Relaxed structures from a DFT study of interstitial Ag at the Te core of the Frank partial of interstitial type in CdTe (F-43m)

They can include metastable forms and reference structures, such as a clean host or a free molecule. Learned potentials proposed many of the starting structures, and made any amorphous part.

The defect in the dipole's cell (AgCd312Te312, charge -1), relaxed in r2SCAN:
625
Lattice="24.1519 -24.6526 0.0031 23.9229 24.6526 -0.1369 0 0 18.5481" pbc="T T T"
Cd 41.661 2.27 -0.081
Te 33.546 3.317 -0.063
Cd 35.858 5.052 -0.06
Te 28.055 7.087 -0.072
Cd 22.575 8.009 -0.062
Cd 30.728 8.106 -0.105
Te 22.665 10.861 -0.09
Cd 17.378 12.16 -0.069
Cd 27.915 -18.429 0.003
Te 27.913 -15.609 -0.002
Cd 30.603 -14.764 0.019
Cd 22.648 -14.66 -0.018
Te 14.7 -12.539 0.005
Te 30.622 -11.943 0.007
Te 22.64 -11.825 -0.021
Cd 33.385 -11.317 0.03
Cd 25.311 -10.853 -0.015
Te 33.349 -8.468 -0.002
Te 25.34 -8.011 -0.021
Cd 36.134 -7.952 -0.011
Cd 19.929 -7.158 -0.028
Cd 28.046 -7.118 -0.014
Te 12.202 -5.303 -0.014
Te 36.079 -5.069 0.032
Te 19.95 -4.298 -0.044
Te 28.097 -4.264 -0.016
Cd 30.836 -3.429 -0.014
Cd 22.625 -3.304 -0.029
Te 30.851 -0.541 0.016
Te 22.6 -0.447 -0.047
Cd 16.998 0.305 0.01
Cd 33.576 0.353 -0.007
Cd 25.323 0.457 -0.022
Te 17.013 3.321 0.034
Te 25.309 3.31 -0.03
Cd 28.031 4.229 -0.041
Cd 19.744 4.259 -0.011
Te 8.918 5.123 -0.025
Te 19.85 7.14 -0.048
Cd 14.662 8.724 -0.036
Te 14.602 11.604 -0.032
Te 11.832 8.472 0.093
Cd 11.62 5.693 0.217
Cd 37.727 1.988 1.034
Cd 13.053 -0.245 1.916
Cd 40.481 -1.375 2.006
Te 8.026 1.562 1.976
Te 43.099 -2.347 2.108
Cd 7.948 -1.219 2.129
Cd 24.126 23.24 2.136
Te 40.224 -5.812 2.183
Cd 42.975 -5.154 2.165
Te 16.038 -4.703 2.207
Te 40.317 1.407 2.207
Cd 5.347 2.41 2.186
Cd 45.564 2.39 2.152
Te 37.397 4.505 2.235
Cd 39.956 5.757 2.151
Te 32.115 7.181 2.21
Cd 26.665 8.017 2.238
Cd 34.57 8.683 2.157
Te 26.725 10.867 2.211
Te 34.698 11.529 2.173
Cd 21.357 11.856 2.232
Cd 29.392 11.887 2.193
Te 21.403 14.696 2.201
Te 29.447 14.74 2.174
Cd 24.094 15.597 2.187
Cd 16.072 16.022 2.222
Cd 32.029 15.955 2.164
Te 24.109 18.431 2.16
Cd 26.762 19.423 2.161
Te 24.281 -23.241 2.321
Te 21.403 -19.449 2.302
Te 29.212 -19.43 2.297
Cd 24.027 -18.427 2.312
Te 16.018 -16.079 2.307
Te 31.915 -15.756 2.325
Te 23.968 -15.599 2.307
Cd 18.611 -14.901 2.291
Cd 26.629 -14.639 2.325
Te 34.68 -12.368 2.344
Te 18.656 -12.066 2.283
Te 26.63 -11.806 2.312
Cd 13.294 -11.743 2.311
Cd 21.268 -10.924 2.294
Cd 29.335 -10.943 2.329
Te 37.415 -9.058 2.304
Te 13.424 -8.903 2.324
Te 21.309 -8.075 2.286
Te 29.36 -8.102 2.312
Cd 15.954 -7.558 2.26
Cd 32.106 -7.342 2.308
Cd 23.98 -7.078 2.295
Te 8.18 -5.87 2.28
Cd 10.753 -4.626 2.281
Te 32.136 -4.476 2.311
Te 24.016 -4.227 2.288
Cd 18.578 -3.384 2.289
Cd 26.726 -3.319 2.301
Te 2.839 -2.394 2.292
Te 34.898 -0.871 2.35
Te 18.531 -0.504 2.291
Te 26.741 -0.463 2.296
Cd 29.467 0.433 2.33
Cd 21.223 0.481 2.28
Te 21.163 3.342 2.31
Te 29.44 3.299 2.277
Cd 23.899 4.23 2.288
Cd 32.138 4.278 2.251
Cd 7.726 6.092 2.341
Te 23.961 7.082 2.255
Te 15.807 7.49 2.31
Cd 18.574 8.207 2.278
Te 18.626 11.067 2.256
Cd 13.335 12.723 2.294
Cd 34.923 -3.814 2.364
Te 10.699 -1.801 2.408
Cd 15.881 4.561 2.357
Cd 10.529 9.449 2.421
Te 12.954 4.533 2.548
Te 12.237 2.02 3.495
Cd 37.065 0.033 4.021
Te 39.037 -2.049 4.333
Te 14.648 -1.035 4.323
Cd 9.426 2.371 4.272
Cd 44.383 -1.42 4.43
Te 44.286 1.388 4.443
Te 22.856 22.24 4.443
Cd 38.902 -4.836 4.503
Cd 14.668 -3.921 4.53
Te 6.801 -2.227 4.525
Cd 41.635 2.277 4.542
Te 41.391 5.075 4.477
Te 28.059 7.091 4.549
Te 35.969 7.903 4.472
Cd 30.732 8.108 4.526
Cd 38.496 9.266 4.484
Te 30.77 10.982 4.509
Cd 25.372 11.802 4.531
Cd 33.303 12.323 4.49
Te 25.427 14.646 4.505
Te 17.371 15.005 4.542
Cd 28.089 15.646 4.492
Cd 20.114 15.705 4.519
Te 20.123 18.525 4.481
Te 28.109 18.486 4.473
Cd 22.805 19.413 4.473
Cd 25.639 -22.243 4.596
Te 25.331 -19.421 4.613
Cd 20.08 -18.522 4.616
Cd 27.974 -18.456 4.636
Te 20.006 -15.709 4.614
Te 27.938 -15.631 4.63
Cd 22.637 -14.653 4.621
Te 14.7 -12.545 4.614
Te 30.627 -11.973 4.638
Te 22.631 -11.819 4.618
Cd 17.257 -11.257 4.601
Cd 33.378 -11.302 4.643
Cd 25.303 -10.846 4.628
Te 9.51 -9.488 4.619
Te 33.346 -8.458 4.626
Te 17.357 -8.41 4.571
Te 25.335 -8.005 4.619
Cd 36.133 -7.949 4.629
Cd 19.936 -7.172 4.606
Cd 28.042 -7.11 4.629
Cd 6.796 -5.058 4.597
Te 19.968 -4.309 4.603
Te 28.095 -4.258 4.624
Cd 30.836 -3.427 4.632
Cd 22.642 -3.304 4.609
Cd 4.115 -1.362 4.591
Te 22.637 -0.447 4.596
Cd 33.579 0.35 4.629
Cd 17.136 0.448 4.612
Cd 25.354 0.462 4.617
Te 4.151 1.46 4.574
Te 25.32 3.315 4.603
Te 33.542 3.315 4.574
Cd 28.04 4.234 4.593
Cd 19.743 4.27 4.635
Cd 35.854 5.045 4.573
Te 9.075 5.143 4.612
Te 19.865 7.15 4.599
Cd 22.588 8.019 4.574
Te 22.679 10.872 4.551
Te 14.61 11.622 4.615
Cd 17.386 12.17 4.58
Cd 30.637 -14.803 4.665
Cd 12.037 -8.125 4.652
Te 12.13 -5.28 4.678
Te 36.076 -5.065 4.667
Te 30.85 -0.54 4.656
Te 16.999 3.376 4.708
Te 11.849 8.44 4.726
Cd 14.669 8.745 4.663
Ag 10.669 -1.662 5.051
Cd 11.84 5.653 5.063
Cd 37.722 1.988 5.705
Cd 40.48 -1.375 6.647
Te 43.101 -2.34 6.748
Cd 13.228 -0.978 6.671
Cd 45.552 2.393 6.738
Cd 24.135 23.237 6.748
Te 40.23 -5.799 6.82
Cd 42.981 -5.145 6.802
Cd 8.033 -1.189 6.819
Te 40.325 1.408 6.847
Te 8.286 1.591 6.82
Cd 39.954 5.767 6.789
Te 32.108 7.177 6.846
Cd 34.567 8.668 6.793
Te 26.742 10.875 6.845
Te 34.692 11.513 6.806
Cd 29.406 11.896 6.828
Te 21.411 14.707 6.838
Te 29.459 14.751 6.811
Cd 24.101 15.606 6.822
Cd 32.044 15.96 6.801
Te 24.112 18.438 6.791
Cd 26.764 19.425 6.781
Te 24.267 -23.246 6.853
Te 21.405 -19.445 6.926
Cd 24.033 -18.428 6.917
Te 16.007 -16.068 6.945
Te 23.973 -15.6 6.931
Cd 18.604 -14.9 6.931
Cd 26.636 -14.641 6.941
Te 18.648 -12.065 6.927
Cd 13.3 -11.795 6.934
Te 26.635 -11.808 6.941
Cd 21.261 -10.924 6.936
Te 13.449 -8.958 6.938
Te 37.423 -9.039 6.941
Te 21.302 -8.075 6.932
Te 29.36 -8.109 6.946
Cd 15.978 -7.609 6.898
Cd 23.974 -7.076 6.938
Te 8.201 -5.857 6.914
Te 16.059 -4.756 6.853
Te 24.016 -4.226 6.934
Cd 18.581 -3.385 6.92
Cd 26.726 -3.315 6.944
Te 2.851 -2.393 6.891
Te 18.567 -0.495 6.904
Te 26.741 -0.46 6.948
Cd 21.256 0.493 6.911
Cd 5.553 2.403 6.869
Te 29.438 3.3 6.916
Te 21.179 3.352 6.945
Cd 23.912 4.236 6.922
Cd 32.137 4.275 6.889
Te 37.394 4.518 6.874
Te 5.117 5.206 6.932
Te 23.995 7.088 6.876
Cd 26.693 8.025 6.868
Cd 18.579 8.218 6.93
Te 18.642 11.082 6.896
Cd 21.368 11.868 6.873
Cd 13.344 12.741 6.946
Cd 16.079 16.038 6.858
Te 31.954 -15.802 6.955
Te 34.681 -12.309 6.961
Cd 29.344 -10.951 6.955
Cd 32.11 -7.362 6.956
Cd 10.745 -4.562 7.043
Te 32.134 -4.491 6.951
Cd 34.919 -3.821 7.004
Te 34.886 -0.879 6.991
Cd 29.468 0.435 6.972
Cd 15.595 4.598 7.006
Cd 7.806 6.023 6.98
Te 15.833 7.512 6.97
Cd 10.552 9.526 7.023
Te 12.847 4.04 7.093
Te 10.745 -1.77 7.707
Cd 37.06 0.031 8.647
Te 14.853 -1.149 8.943
Te 39.032 -2.051 8.971
Cd 38.902 -4.839 9.143
Te 6.768 -2.26 9.124
Cd 44.398 -1.414 9.063
Te 4.011 1.449 9.071
Te 44.309 1.395 9.058
Te 41.395 5.075 9.108
Te 35.965 7.905 9.114
Cd 38.491 9.27 9.13
Te 30.765 10.973 9.148
Cd 33.3 12.302 9.129
Te 25.43 14.651 9.141
Cd 28.09 15.642 9.128
Te 20.133 18.54 9.116
Te 28.085 18.48 9.103
Cd 22.816 19.427 9.107
Te 22.876 22.254 9.07
Cd 25.518 -22.232 9.155
Te 25.312 -19.408 9.233
Cd 20.083 -18.519 9.243
Cd 27.958 -18.448 9.23
Te 27.945 -15.624 9.248
Cd 22.641 -14.658 9.248
Cd 17.251 -11.261 9.25
Te 17.349 -8.414 9.236
Cd 6.77 -5.08 9.214
Te 19.958 -4.304 9.242
Cd 14.699 -4.026 9.222
Cd 22.634 -3.298 9.25
Cd 4.101 -1.365 9.209
Cd 17.238 0.52 9.235
Cd 41.657 2.276 9.172
Te 25.313 3.316 9.245
Te 33.543 3.316 9.214
Cd 28.034 4.232 9.233
Cd 35.855 5.047 9.217
Cd 11.873 5.564 9.238
Te 28.053 7.089 9.194
Te 19.937 7.176 9.22
Cd 22.647 8.03 9.198
Cd 30.729 8.1 9.166
Te 22.703 10.885 9.185
Cd 25.391 11.808 9.165
Cd 17.386 12.189 9.209
Te 17.377 15.026 9.176
Cd 20.121 15.72 9.153
Te 20.007 -15.706 9.25
Cd 30.653 -14.804 9.257
Te 14.689 -12.541 9.266
Te 30.636 -11.974 9.266
Te 22.632 -11.823 9.253
Cd 33.4 -11.34 9.315
Cd 25.305 -10.851 9.258
Te 9.5 -9.514 9.257
Te 33.35 -8.485 9.273
Cd 12.062 -8.237 9.275
Te 25.335 -8.009 9.255
Cd 36.13 -7.95 9.267
Cd 19.926 -7.168 9.251
Cd 28.043 -7.115 9.264
Te 12.185 -5.412 9.318
Te 36.076 -5.067 9.306
Te 28.095 -4.262 9.263
Cd 30.836 -3.43 9.268
Te 30.85 -0.542 9.297
Te 22.613 -0.442 9.256
Cd 33.577 0.351 9.272
Cd 25.334 0.462 9.264
Te 17.013 3.418 9.28
Cd 19.752 4.303 9.262
Te 9.076 5.047 9.279
Te 11.833 8.44 9.269
Cd 14.656 8.737 9.33
Te 14.615 11.633 9.255
Cd 9.459 2.213 9.408
Cd 37.735 1.986 10.325
Te 12.016 1.927 10.648
Cd 13.087 -0.641 11.035
Cd 40.483 -1.372 11.278
Cd 42.978 -5.146 11.438
Te 43.104 -2.339 11.376
Te 7.657 1.437 11.417
Cd 45.549 2.39 11.372
Cd 39.958 5.762 11.422
Cd 34.566 8.67 11.438
Cd 32.013 15.918 11.44
Te 24.122 18.466 11.43
Cd 26.777 19.442 11.425
Cd 24.143 23.245 11.387
Te 24.266 -23.236 11.485
Cd 24.02 -18.424 11.547
Te 40.228 -5.807 11.459
Te 2.862 -2.378 11.529
Cd 7.983 -1.325 11.489
Te 40.336 1.411 11.475
Cd 5.046 2.448 11.481
Cd 32.136 4.274 11.529
Te 37.399 4.508 11.51
Cd 7.759 6.085 11.519
Te 23.979 7.083 11.536
Te 32.107 7.177 11.488
Cd 26.679 8.013 11.516
Cd 18.765 8.371 11.542
Te 26.729 10.863 11.489
Te 18.716 11.209 11.531
Te 34.69 11.515 11.452
Cd 21.445 11.937 11.507
Cd 29.394 11.872 11.469
Te 29.432 14.722 11.452
Te 21.441 14.764 11.476
Cd 24.133 15.639 11.461
Cd 16.069 16.026 11.497
Te 21.397 -19.447 11.558
Te 29.208 -19.397 11.562
Te 16.013 -16.073 11.581
Te 31.95 -15.762 11.577
Te 23.975 -15.597 11.563
Cd 18.606 -14.896 11.571
Cd 26.641 -14.645 11.562
Te 34.688 -12.425 11.61
Te 18.645 -12.06 11.576
Cd 13.298 -11.787 11.597
Te 26.637 -11.81 11.572
Cd 29.347 -10.955 11.58
Cd 21.261 -10.925 11.571
Te 37.413 -9.053 11.58
Te 13.436 -8.953 11.622
Te 21.3 -8.076 11.569
Te 29.365 -8.111 11.579
Cd 15.967 -7.61 11.569
Cd 32.114 -7.357 11.587
Cd 23.973 -7.079 11.573
Te 8.126 -5.918 11.551
Te 16.066 -4.761 11.56
Te 32.139 -4.488 11.587
Te 24.01 -4.228 11.571
Cd 34.923 -3.815 11.641
Cd 18.573 -3.375 11.558
Cd 26.721 -3.319 11.58
Te 34.901 -0.871 11.631
Te 18.501 -0.492 11.589
Te 26.735 -0.463 11.584
Cd 29.461 0.433 11.609
Cd 21.199 0.481 11.576
Te 21.161 3.344 11.578
Te 29.436 3.299 11.555
Cd 23.896 4.232 11.563
Cd 15.787 4.623 11.622
Te 16.078 7.649 11.557
Cd 13.331 12.729 11.576
Cd 10.729 -4.793 11.671
Te 13.145 5.431 11.717
Cd 10.608 9.359 11.664
Te 10.685 -2.008 11.785
Cd 37.063 0.033 13.313
Te 11.677 1.946 13.488
Te 39.043 -2.048 13.608
Te 14.471 -1.025 13.566
Cd 44.389 -1.41 13.696
Te 44.316 1.399 13.701
Cd 8.897 2.297 13.749
Te 41.394 5.077 13.746
Cd 22.804 19.424 13.747
Te 22.866 22.254 13.699
Cd 38.907 -4.835 13.78
Cd 14.635 -3.826 13.831
Te 6.743 -2.307 13.831
Te 3.882 1.432 13.827
Cd 41.663 2.279 13.804
Te 28.052 7.087 13.836
Te 35.969 7.898 13.753
Cd 30.727 8.101 13.807
Cd 14.583 8.649 13.774
Cd 38.498 9.257 13.769
Te 22.692 10.87 13.83
Te 30.766 10.974 13.79
Cd 25.38 11.796 13.813
Cd 17.347 12.159 13.845
Cd 33.298 12.315 13.773
Te 25.419 14.639 13.784
Te 17.359 15.001 13.819
Cd 28.079 15.628 13.776
Cd 20.101 15.707 13.794
Te 20.122 18.53 13.755
Te 28.068 18.463 13.75
Cd 25.409 -22.231 13.853
Te 25.279 -19.405 13.875
Cd 20.083 -18.522 13.88
Cd 27.92 -18.429 13.873
Te 20.012 -15.709 13.885
Te 27.929 -15.609 13.89
Cd 30.637 -14.797 13.883
Cd 22.646 -14.658 13.883
Te 14.703 -12.554 13.91
Te 30.634 -11.966 13.899
Te 22.636 -11.823 13.887
Cd 33.403 -11.345 13.906
Cd 17.251 -11.244 13.902
Cd 25.309 -10.854 13.891
Te 9.498 -9.501 13.9
Te 33.353 -8.489 13.9
Te 17.345 -8.397 13.906
Te 25.337 -8.012 13.889
Cd 36.133 -7.95 13.904
Cd 19.925 -7.163 13.887
Cd 28.044 -7.118 13.895
Cd 6.762 -5.119 13.896
Te 36.08 -5.067 13.942
Te 19.951 -4.302 13.882
Te 28.095 -4.265 13.896
Cd 30.835 -3.432 13.903
Cd 22.625 -3.305 13.89
Cd 4.096 -1.38 13.872
Te 30.848 -0.544 13.93
Te 22.606 -0.448 13.891
Cd 33.574 0.349 13.904
Cd 16.961 0.39 13.885
Cd 25.326 0.459 13.899
Te 25.309 3.312 13.881
Te 33.544 3.314 13.851
Te 16.986 3.357 13.931
Cd 28.03 4.23 13.871
Cd 19.73 4.271 13.895
Cd 35.861 5.039 13.853
Te 8.852 5.124 13.921
Te 19.907 7.153 13.878
Cd 22.621 8.013 13.868
Te 14.583 11.568 13.878
Cd 12.043 -8.183 13.957
Te 12.178 -5.356 14.005
Cd 11.627 5.407 14.017
Te 11.773 8.347 14.046
Cd 11.578 -0.82 14.218
Cd 37.749 1.98 14.998
Cd 40.493 -1.373 15.917
Te 43.116 -2.336 16.02
Cd 45.512 2.39 16.042
Cd 24.104 23.24 16.029
Te 40.233 -5.803 16.097
Cd 42.984 -5.143 16.078
Cd 8.053 -1.385 16.144
Te 7.674 1.41 16.08
Te 40.361 1.412 16.116
Cd 39.967 5.763 16.068
Te 32.109 7.178 16.125
Cd 34.567 8.674 16.07
Te 26.736 10.866 16.131
Te 34.693 11.518 16.089
Cd 21.348 11.852 16.135
Cd 29.4 11.892 16.109
Te 21.393 14.692 16.11
Te 29.457 14.745 16.092
Cd 24.082 15.597 16.096
Cd 16.076 16.032 16.135
Cd 32.039 15.973 16.083
Te 24.09 18.43 16.069
Cd 26.745 19.411 16.067
Te 24.223 -23.243 16.196
Te 21.388 -19.447 16.202
Te 29.156 -19.39 16.216
Cd 24.011 -18.421 16.199
Te 16.017 -16.073 16.225
Te 31.907 -15.699 16.248
Te 23.97 -15.595 16.206
Cd 18.614 -14.905 16.207
Cd 26.634 -14.639 16.212
Te 18.658 -12.071 16.21
Cd 13.304 -11.79 16.229
Te 26.637 -11.807 16.213
Cd 29.346 -10.953 16.216
Cd 21.27 -10.924 16.208
Te 37.422 -9.054 16.215
Te 21.306 -8.076 16.204
Te 29.362 -8.111 16.215
Cd 15.947 -7.495 16.203
Cd 32.112 -7.368 16.215
Cd 23.977 -7.081 16.208
Te 8.206 -5.852 16.204
Te 15.987 -4.647 16.192
Te 32.134 -4.496 16.22
Te 24.014 -4.231 16.205
Cd 18.539 -3.373 16.188
Cd 26.723 -3.321 16.214
Te 2.81 -2.407 16.166
Te 18.456 -0.495 16.186
Te 26.736 -0.465 16.216
Cd 29.462 0.434 16.243
Cd 21.157 0.47 16.188
Cd 5.09 2.453 16.153
Te 21.155 3.336 16.211
Te 29.435 3.299 16.19
Cd 23.892 4.222 16.199
Cd 32.135 4.275 16.164
Te 37.405 4.514 16.151
Cd 7.666 6.164 16.22
Te 23.981 7.075 16.187
Te 15.792 7.477 16.181
Cd 26.681 8.016 16.158
Cd 18.555 8.198 16.168
Te 18.619 11.06 16.159
Cd 13.341 12.724 16.185
Te 34.68 -12.332 16.26
Te 13.466 -8.955 16.251
Cd 10.725 -4.438 16.259
Cd 34.918 -3.827 16.276
Te 34.882 -0.886 16.263
Cd 15.833 4.563 16.281
Cd 10.538 9.494 16.284
Te 12.898 4.526 16.485
Te 10.76 -1.658 16.702
Te 11.951 1.944 16.919
Cd 37.059 0.025 17.91
Cd 9.388 2.372 18.083
Te 39.039 -2.048 18.239
Te 14.468 -0.86 18.193
Cd 44.395 -1.415 18.348
Cd 38.904 -4.835 18.415
Te 6.673 -2.303 18.448
Te 44.316 1.395 18.382
Te 41.4 5.069 18.391
Te 35.971 7.909 18.387
Cd 38.498 9.272 18.407
Te 30.77 10.98 18.426
Cd 25.359 11.788 18.441
Cd 33.301 12.327 18.405
Te 25.407 14.631 18.414
Cd 28.068 15.623 18.403
Cd 20.109 15.701 18.43
Te 20.123 18.523 18.394
Te 28.064 18.458 18.386
Cd 22.806 19.417 18.393
Te 22.871 22.246 18.362
Cd 25.452 -22.226 18.523
Te 25.277 -19.403 18.526
Cd 20.088 -18.526 18.532
Te 20.016 -15.714 18.526
Cd 17.252 -11.24 18.517
Te 9.512 -9.486 18.534
Te 17.349 -8.392 18.499
Cd 12.045 -8.13 18.535
Cd 6.755 -5.114 18.507
Cd 14.619 -3.66 18.511
Cd 4.029 -1.382 18.49
Te 3.928 1.435 18.503
Te 17.366 14.997 18.454
